At the r2SCAN ΔSCF on HSE06 geometries level, a Si atom (bonded to 1 F at 1.58 Å and 3 O at 1.61 Å; bonded to the added F; 5.7 Å into the amorphous SiO2 from the other interface) at a Si dangling bond (backed by three O) with added F (charge 0; 5.6 Å into the amorphous SiO2 from the interface) in a stack of (001) silicon with a nitrided SiO₂ dielectric (remark: atoms' shifts narrowly missed their lab check; one small model of the interface; the frozen core made Si's shifts 12% too large in test molecules) shows a change in the same atom's Si 2p binding energy on introducing the defect of 1.02 eV.
According to rev-vdW-DF2, the sublimation 1/2 Zn2(C9H18NO)2(Et)2(s) → ZnC11H23NO(g) (C9H18NO has SMILES CC1(C)CCCC(C)(C)N1[O-]) (P-1 molecular solid, Z(prim) = 1, ordered approximant of a disordered structure) (remark: this method missed its lab check on differences between like compounds; probably too high, as the crystal has no thermal expansion or disorder) has an entropy change on sublimation at 298 K and 1 bar of 215 J/(mol K).
According to HISS, an O vacancy with added S near the interface of amorphous HfO2 on amorphous In2O3 (0.0 Å into the amorphous HfO2 from interface 1) (remark: one site in one model; a lower state of another sort isn't counted; a lower structure may be missing; not checked against measurements) has a binding energy with respect to atomic S (positive = exothermic binding), q = +2 → +2 of 1.82 eV and a S binding energy with EF at the conduction band edge of a-In₂O₃ (free-atom reference, positive = bound) of 3.42 eV.
At the G0W0@ωB97X-D3(BJ)//ωB97X-D3(BJ) level, gaseous WI3 (name: tungsten triiodide) (remark: not checked against measurements) shows an ionisation energy of occupied level 1, counted from the highest, degenerate levels grouped of 7.9 eV, an ionisation energy of occupied level 2, counted from the highest, degenerate levels grouped of 9.0 eV, an ionisation energy of occupied level 3, counted from the highest, degenerate levels grouped of 9.8 eV, an ionisation energy of occupied level 4, counted from the highest, degenerate levels grouped of 10.3 eV, an ionisation energy of occupied level 5, counted from the highest, degenerate levels grouped of 10.3 eV and an ionisation energy of occupied level 6, counted from the highest, degenerate levels grouped of 10.6 eV.
At the r2SCAN level, chromium incorporated on the tantalum sublattice in cubic tantalum(IV) carbide in Fm-3m, no. 225 shows a Bader charge on Cr of 1.39 e, an atomic magnetic moment of chromium of 2.39 Bohr magnetons and a d_min(Cr-C) of 2.20 Å.
According to r2SCAN+rVV10, the etch step (*O)SiF3 + CF4(g) → *OCF3 + SiF4(g) (CF4 breaking the last Si-O back bond; once the site has reacted with 1 HF) on fluorine-terminated (0001) surface of α-quartz SiO₂ (9.7 F atoms per nm²) (1.44 nm² surface cell) (remark: this method missed its lab check on barriers) has an activation barrier relative to the adsorbed reactants of 4.13 eV, a saddle-point energy relative to the separated-reactant asymptote of 3.91 eV, an Ea,rev (from adsorbed products) of 4.04 eV and an effective activation energy Ea,eff (largest rise from any state to any subsequent state, desorption included) of 4.13 eV.
According to ωB97M-V/SMD//B3LYP-D4, the aqueous cleavage of the Si-Si bond of SiH(OSiH3)(SiH3)-SiH3 (a cluster model of silicon's native oxide) by OH⁻ with N(CH3)4⁺ (3 extra explicit H2O, [preassociated etchant] = 1 M, associative mechanism) (remark: this method missed its lab check) has a ΔE_elec of the product complex vs. separated reactants of -174.9 kJ mol⁻¹.
According to HSE06, a nitrogen vacancy defect neighboring manganese incorporated on the gallium sublattice in α-gallium mononitride (ground-state structure at each charge state q) (remark: a charge isn't stable at this strain; not checked against measurements) has a (0/-1) charge transition level above the VBM at +1.5% hydrostatic volume change of 3.125 eV and a Fermi level above EV at which the stable charge state changes between 0 and -1, with +2% biaxial strain in the (001) plane of 3.055 eV.
At the harmonic transition-state theory on RPBE//rev-vdW-DF2 level, Ni(iPr-amd)2* -> Ni(CH₃CH(CH₃)NC(CH₃)NC(CH₃)CH₃)(iPr-amd)* + H* on NiAl(110) (Al/Ni termination) precovered with 2.4 CH₃ per nm² (1.64 nm² cell, iPr-amd: N,N'-diisopropylacetamidinate) (remark: the barrier may be far too high, as the path may not begin at the reactant's lowest pose; the surface itself rearranges; may be too fast, as any rise to the separated fragments isn't counted; the reactant is unbound in this method, so this means little) shows a log10 k_fwd (s⁻¹) at 200 °C of 6.9, a log10 k_fwd (s⁻¹) at 300 °C of 8.2 and a log10 k_fwd (s⁻¹) at 400 °C of 9.1.
At the r2SCAN+rVV10 level, an Al atom (bonded to 3 C, and to F of the surface) of intact adsorbed AlEt3 on (0001) surface of β-Si₃N₄ with 6.0 F/nm² and 6.0 NH/nm² (surface coverage 0.67 nm⁻²) (remark: at best metastable, as a reacted form is lower) shows a bonded Al–C distance of 1.97 Å, an adsorbate–surface Al–F bond length of 2.12 Å and a height relative to the topmost heavy atom of the surface before adsorption of 2.1 Å.
At the RPBE//r2SCAN+rVV10 level, the etch step *TiBr2 + *Br → TiBr3(g) (the Ti is an adatom, and takes Br from the terrace) on Ti(0001) with 3.4 Br/nm² on the terrace (1.19 nm² surface cell) (remark: not checked against measurements; a higher saddle may lie on the way; its electronic state is in doubt; r2SCAN+rVV10's magnetism here may be an artefact) shows a forward activation energy of 0.11 eV and a reverse activation barrier relative to the adsorbed products of 0.06 eV.
At the PBEsol (partly with r2SCAN force constants) + T-matrix and Boltzmann transport level, ruthenium incorporated on the silicon sublattice in 4H-carborundum (polytype 4H, h site of the Si sublattice, defect charge +1, spin moment 1 μB, 1×10²⁰ defects per cm³, excluding scattering by free carriers) (remark: the same calculation in r2SCAN missed its lab check on dopants that give free carriers; leaves out scattering by the defect's spin or reorientation; rough, as its electronic state depends on the k-points; the force constants are rough; sensitive to a small gap between the defect's levels) shows an avg. phonon-defect scattering rate (ΔM only, f = 2 THz) of 0.70 ns⁻¹, an avg. phonon-defect scattering rate (ΔM only, f = 3 THz) of 5.2 ns⁻¹, an avg. phonon-defect scattering rate (ΔM only, f = 4 THz) of 33 ns⁻¹, an avg. phonon-defect scattering rate (ΔM only, f = 6 THz) of 300 ns⁻¹, an avg. phonon-defect scattering rate (ΔM only, f = 8 THz) of 76 ns⁻¹ and an avg. phonon-defect scattering rate (ΔM only, f = 12 THz) of 60 ns⁻¹.
According to PBEsol on HSE06 geometries, Cu on Zn's site next to Na on Zn's site in wurtzite ZnO in P63mc (charge 0, spin 1, about Cs symmetry, nucleus: Cu with 4 O at 1.84 to 1.93 Å, part of the defect and with the most spin) (remark: not checked against measurements) has a copper-63 quadrupolar coupling constant of 36.2 MHz.
At the ωB97M-V/SMD//B3LYP-D4 level, the aqueous cleavage of the Ta-O bond of TaO(OH)2-OTaO(OH)2 (a cluster model of Ta2O5) by acid hydrolysis with H3O⁺ (2 further explicit waters, etchant at 1 mol/L, hydrolysis) (remark: this method missed its lab check; no saddle was found, so a constrained structure stands in for it; includes the metal's uptake of water; the metal may hold too few waters; forms with a further bridge, which can be much lower, were left out) shows a G(TS) − ΣG(isolated reactants) for Ta–O bond cleavage at 25 °C of -31.6 kJ mol⁻¹.
At the HSE06 level, fluorine incorporated on the oxygen sublattice neighboring beryllium incorporated on the gallium sublattice in β-gallia (charge +1, spin 1/2, on the Ga site with 4 O at a mean 1.84 Å and the O site with 3 Ga at a mean 1.91 Å, about C1 symmetry, nucleus: F with 1 Be at 1.71 Å, part of the defect, 2.63 Å from the atom with the most spin) (remark: in a test radical the isotropic part was over 25% off the all-electron value) shows a smallest-magnitude principal value of the ¹⁹F hyperfine tensor of -9.87 MHz, an intermediate-magnitude principal value of the ¹⁹F hyperfine tensor of -10.5 MHz, a ¹⁹F hyperfine A-tensor eigenvalue with the largest absolute value of 44.8 MHz and an AFC^core(¹⁹F) of -11.0 MHz.
According to LAK on r2SCAN geometries, 7.6×10²⁰ cm⁻³ Mg-doped SiC (polytype 3C, F-43m, C-site dopant fraction 1.56%) (periodic doping, neutral charge state, lattice vectors held at pristine r2SCAN values, 3m symmetry at the dopant, SOC off) (remark: not checked against measurements; another form is close in energy, and other methods may prefer it) has a normalised unfolded VB group velocity vs. the undoped VB, at the one-hole-per-dopant Fermi level of 0.90, a spectral weight kept by the valence band after unfolding, at the nominal EF for one hole per dopant of 83 %, a Mg site projection of the valence band at the Fermi level of one hole per dopant of 0.1 % and a valence-band character on the replaced host atom in the undoped crystal at the one-hole-per-dopant Fermi level of 1.1 %.
According to rev-vdW-DF2, a bilayer of H-MoSTe (S-Mo-Te from the bottom) in AbA CbC stacking (sites lettered from the bottom, anions in capitals) (remark: not checked against measurements; rough, as the gap is nearly or fully closed; sensitive to the choice of valence shells) has a ΔE_tot w.r.t. AbA BaB stacking of 25.29 meV per unit cell and an interlayer gap Δz between the interfacial atomic planes of 3.288 Å.
At the r2SCAN level, ordered As-for-P substitution (1 per 8 P sites) in indium monophosphide in F-43m, no. 216 (electrically neutral F-43m cell of In₈P₇As, shear loading along [11-2] on (111), fully relaxed apart from the imposed shear) (remark: on a k-mesh that may miss the band edges) shows a calculated energy gap between the highest occupied and lowest unoccupied states at 17.5% shear strain (vanishing if the guest species supplies carriers) of 0.46 eV, a calculated energy gap between the highest occupied and lowest unoccupied states at 21% shear strain (vanishing if the guest species supplies carriers) of 0.42 eV, a calculated energy gap between the highest occupied and lowest unoccupied states at 24.5% shear strain (vanishing if the guest species supplies carriers) of 0.39 eV, a calculated energy gap between the highest occupied and lowest unoccupied states at 28% shear strain (vanishing if the guest species supplies carriers) of 0.25 eV, a calculated energy gap between the highest occupied and lowest unoccupied states at 31.5% shear strain (vanishing if the guest species supplies carriers) of 0.06 eV and a calculated energy gap between the highest occupied and lowest unoccupied states at 35% shear strain (vanishing if the guest species supplies carriers) of 0.00 eV.
At the r2SCAN+rVV10 level, substitutional Lu on the Al site at the 180° domain wall lying in the (10-10) plane of wurtzite AlN (inversion boundary IDB* with zigzag structure, defect with q = 0, periodic wall area 185 Å² per defect) shows a minimum Lu bond length at the lowest-energy domain-wall site of 2.10 Å, a Bader atomic charge of Lu in the minimum-energy configuration at the domain wall of 1.94 e, a shortest bond length of Lu in the energetically favoured domain of 2.11 Å and a Bader atomic charge of Lu in the domain where it is most stable of 1.92 e.
According to r2SCAN+rVV10, perovskite BaTiO₃:Zn,Ta (1 Zn_Ti + 2 Ta_Ti per 8 f.u.) (lowest-energy config. found, stress = 0, SG Cm, pseudocubic a ≤ b ≤ c) (remark: not checked against measurements) has an a-axis lattice constant of 4.028 Å, a lattice parameter b of 4.041 Å, a lattice parameter c of 4.041 Å, a V_cell/Z of 65.77 Å3, an average inter-octahedral bond angle at the shared anions of 174.6 degrees and a maximum deviation from 90° of the angles between lattice vectors of 0.1 degrees.
According to rev-vdW-DF2//r2SCAN+rVV10, the reaction O-H* + AlCl3 → O-AlCl2* + HCl (first ligand exchange) on chlorinated α-Al₂O₃(0001) with 5.1 terminal Cl and 5.1 bridging OH per nm² (1.37 nm² supercell) (remark: r2SCAN+rVV10 missed its lab check on barriers; a higher saddle may lie on the way) has an energy barrier relative to the adsorbed reactants of 1.61 eV, a saddle-point energy relative to the reactant asymptote of 0.95 eV, an activation barrier for the reverse reaction, starting from the adsorbed products of 1.32 eV and an overall ΔE‡ including the desorption step (greatest rise from any state to any that follows it) of 1.61 eV.
According to HSE06 on r2SCAN geometries, an In atom (bonded to 6 O; to 5 O without the defect; 3.15 Å from the defect) at interstitial H (charge -1; as a hydroxyl; nearest metals Zn at 2.3 Å, In at 2.4 Å, In at 2.5 Å, In at 3.0 Å and In at 3.2 Å) in amorphous In-Ga-Zn oxide (In:Ga:Zn = 3:1:1) (remark: such values missed their lab check, which had only other elements; a learned potential made the glass; it may ionize in a larger cell; metals trap two of the electrons, and in HSE06 such forms are almost never as stable as charge +1; the sign means little, as η is near 1) has a ¹¹⁵In quadrupolar coupling constant C_Q of 329 MHz.
At the ωB97M-V/SMD//B3LYP-D4 level, the intermediate in the aqueous cleavage of the Si-Si bond of SiH2-SiH2 in the ring SiH2(SiH2)4 (a cluster model of amorphous silicon) by water (3 further explicit waters, in pure water, direct path with no adduct; at this point: with the bond broken and a new group on the center) shows an IAO-derived charge of the silicon center of 0.85 e, an intrinsic atomic orbital (IAO) charge of the departing silicon of -0.30 e and a Si-O Wiberg bond order (new bond) of 0.72.
According to r2SCAN, cobalt incorporated on the yttrium sublattice in Y₃Al₅O₁₂ garnet has a no. of unpaired electrons for defect charge 0 of 4, a no. of unpaired electrons for defect charge -1 of 3, a no. of unpaired electrons for defect charge -2 of 2, a local magnetic moment on the Co atom in charge state 0, within its PAW sphere of 3.00 Bohr magnetons, a local magnetic moment on the Co atom in charge state -1, within its PAW sphere of 2.70 Bohr magnetons and a local magnetic moment on the Co atom in charge state -2, within its PAW sphere of 1.95 Bohr magnetons.
According to HSE06, O vacancy in a-SnO₂ (avg. over sites) (remark: a learned potential made the glass; probably too shallow; leaves out levels buried in the valence band, so may be too shallow; some of its traps are shallow in r2SCAN, and may ionise in a larger cell) has an occupied Kohn–Sham defect level relative to the CBM, q = 0 of -0.92 eV.
At the PBEsol level, cubic elemental ruthenium in Fm-3m, no. 225 (constant hydrostatic P = 4 GPa, tension ∥ [100], other σij relaxed, σ and ε referenced to the state under P alone) (remark: past the first instability in r2SCAN) shows a true stress at 22.5% tensile strain of 54.2 GPa, a true stress at 25% tensile strain of 54.2 GPa, a true stress at 27.5% tensile strain of 54.1 GPa, a true stress at 30% tensile strain of 53.8 GPa and a true stress at 32.5% tensile strain of 52.3 GPa.
According to PBEsol, the band of the bend of SiH bonded to three Si (2 modes per cell) at the reacting site before the step Si-H* + SiPh(OMe)3 → Si-SiPh(OMe)2* + MeOH on dimerized Si(100) slab (2×1 reconstruction, one terminal H per dimer atom) (cell area 1.2 nm²) (remark: not checked against measurements) has an IIR per cell (E ⊥ surface) of 0.1 km/mol.
At the r2SCAN ΔSCF level, an O atom (neighbours In at 2.06 Å (which has 5 O), In at 2.14 Å (5 O), In at 2.14 Å (5 O)) in a-In-Ga-O (cation ratio In:Ga = 3:1) (defect-free quenched configuration #8) (remark: not checked against measurements; a learned potential made the glass) shows an O 1s binding energy relative to the average for oxygen in the defect-free film of -0.35 eV.
At the rev-vdW-DF2//r2SCAN+rVV10 level, the reaction Zr(SCH3)* + 3 F* → Zr vacancy + ZrF3(SCH3)(g) at a top Zr atom (originally bonded to 6 F; already out on the surface, 6.4 Å from its lattice site) on m-ZrO₂(-111) fluorinated to 18.0 F per nm² (on a reconstructed surface, cell area 1.33 nm²) (remark: not checked against measurements; the surface has many rebuilt forms, and lower ones may exist; the surface is metastable, as it has a lower form) shows an E_des(etch product) of 2.09 eV.
At the DD-r2SCAN level, an oxygen vacancy defect neighboring calcium incorporated on the lanthanum sublattice in rhombohedral lanthanum aluminum oxide (ground-state structure at each charge state q) (remark: rough, as the host's stress is far from linear; not checked against measurements) shows a defect relaxation volume for q = 0 of -3.2 Å3.
According to a mean-field microkinetic model on RPBE//rev-vdW-DF2 (worse than guessing on published processes), thermal ALD of Pt on Pt(111) from PtF6, then NH3, then H2 (doses: 10 Pa for 2 s then 100 Pa for 10 s then 100 Pa for 10 s, with 5 s purges) (remark: this model missed its lab check; saturation is unsure, as dense layers rebuild the surface; no growth of Pt; that may be false, as this functional puts deposition too far uphill) has a net areal density of Pt atoms added per cycle at 100 °C of -0.035 atoms/nm².
At the HSE06 on r2SCAN geometries level, an O atom (neighbours Zn at 2.08 Å (which has 4 O), In at 2.08 Å (5 O), In at 2.15 Å (4 O), In at 2.25 Å (5 O); 3.57 Å from the defect) at an O vacancy holding one H (charge 0; as H on metal; the missing O was bonded to 1 In and 3 Zn; nearest metals Zn at 1.9 Å, Zn at 2.2 Å, Zn at 2.2 Å, In at 2.7 Å and Zn at 3.1 Å) in a-In-Zn-O (cation ratio In:Zn = 1:5) (remark: not checked against measurements; a learned potential made the glass; it may ionize in a larger cell; this form is never the stable one in HSE06) shows an isotropic hyperfine interaction constant of the ¹⁷O nucleus of -64.7 MHz, a ¹⁷O hyperfine principal value (smallest in magnitude) of -52.3 MHz, a principal ¹⁷O hyperfine coupling constant of intermediate magnitude of -52.7 MHz and a largest-magnitude principal value of the ¹⁷O hyperfine tensor of -89.0 MHz.